When MnFeNi₂ [Fm3̄m, No. 225] is calculated with r2SCAN, the mass density is 7.91 g/cc, the E_hull (compound itself excluded from the hull) is 100 meV/atom, the atomisation energy per atom is 4.40 eV/atom and the total DOS at the Fermi energy is 1.33 per eV per atom.

When LiYSF2 [P4mm] is calculated with r2SCAN, the mass density is 3.56 g/cc, the E_hull (compound itself excluded from the hull) is 26 meV/atom and the atomisation energy per atom is 5.34 eV/atom.

When Na2CdCl4 [Cmmm] is calculated with r²SCAN+rVV10, the mass density is 2.94 g/cc and the atomisation energy per atom is 3.10 eV/atom.

When BiTeCl [P63mc] is calculated with r²SCAN+rVV10, the mass density is 6.24 g/cc, the E_hull (compound itself excluded from the hull) is -27 meV/atom and the atomisation energy per atom is 2.84 eV/atom.

We ran r2SCAN on Ti₃Ga₄ [I4/mmm, No. 139] and found that its mass density is 6.27 g/cc, its E_hull (compound itself excluded from the hull) is 51 meV/atom, its atomisation energy per atom is 4.09 eV/atom and its total DOS at the Fermi energy is 0.69 per eV per atom.

When PbI2 [Cmmm] is calculated with PBE, the mass density is 5.28 g/cc, the E_hull (compound itself excluded from the hull) is 84 meV/atom and the atomisation energy per atom is 2.45 eV/atom. Measurements on PbI2 (P-3m1) find a cohesive energy of 1.97 eV per atom. Measurements on PbI2 (hexagonal, layered, P-3m1) find a density of 6.2 g/cm³.

When BaLaTiMoO₆ [C2/m, No. 12] is calculated with r2SCAN, the mass density is 6.64 g/cc and the atomisation energy per atom is 6.46 eV/atom.

When Li₂CuO₃ [P3₁12, No. 151] is calculated with r2SCAN, the mass density is 4.28 g/cc, the E_hull (compound itself excluded from the hull) is 80 meV/atom and the atomisation energy per atom is 3.88 eV/atom.

We ran r²SCAN+rVV10 on Pa(BH₄)₄ [I4̄2m, No. 121] and found that its mass density is 3.31 g/cc, its E_hull (compound itself excluded from the hull) is 25 meV/atom, its atomisation energy per atom is 3.48 eV/atom and its total DOS at the Fermi energy is 0.34 per eV per atom. When Pa(BH4)4 (phase not stated) is measured, the density is 2.63 g/cm³.

We ran PBE on HfV₂H₄ [I4₁/a, No. 88] and found that its mass density is 8.21 g/cc, its E_hull (compound itself excluded from the hull) is 3 meV/atom, its atomisation energy per atom is 4.05 eV/atom and its total DOS at the Fermi energy is 0.51 per eV per atom.

We ran r2SCAN on KCuSe4 [P212121] and found that its mass density is 4.40 g/cc, its E_hull (compound itself excluded from the hull) is 1 meV/atom and its atomisation energy per atom is 2.96 eV/atom.

When Pr₂Si₄N₇ [F4̄3m, No. 216] is calculated with PBE, the mass density is 4.94 g/cc, the E_hull (compound itself excluded from the hull) is 289 meV/atom and the total DOS at the Fermi energy is 0.17 per eV per atom.

When Th4SnI4 [Ibam] is calculated with r²SCAN+rVV10, the mass density is 7.99 g/cc, the E_hull (compound itself excluded from the hull) is 181 meV/atom, the atomisation energy per atom is 4.67 eV/atom and the total DOS at the Fermi energy is 0.50 per eV per atom.

When CaTa2O6 [C2/c] is calculated with r2SCAN, the mass density is 8.13 g/cc, the E_hull (compound itself excluded from the hull) is 213 meV/atom and the atomisation energy per atom is 6.97 eV/atom.

When NaGdS₂ [R3̄m, No. 166] is calculated with PBE, the mass density is 4.31 g/cc, the E_hull (compound itself excluded from the hull) is -123 meV/atom and the atomisation energy per atom is 4.58 eV/atom.

We ran r2SCAN on Y₂Co₃Al [R3̄m, No. 166] and found that its mass density is 6.30 g/cc, its E_hull (compound itself excluded from the hull) is 39 meV/atom, its atomisation energy per atom is 4.55 eV/atom and its total DOS at the Fermi energy is 0.70 per eV per atom.